At the r2SCAN+rVV10 level, the band of the Si-O stretch of OH bonded to Si (mixed with the motion of the slab's own bonds; the lower in wavenumber of 2 such; 2 modes per cell) at the reacting site after the step O-H* + SiMe3(OMe) → O-SiMe2(OMe)* + CH4 on α-cristobalite SiO2(101) with 4.9 single silanols per nm² (1.6 nm² cell) (remark: such values missed their lab check in r2SCAN+rVV10; the product may have lower forms) shows a harmonic wavenumber of the band's lowest mode of 919 cm-1 and a harmonic wavenumber of the band's highest mode of 936 cm-1.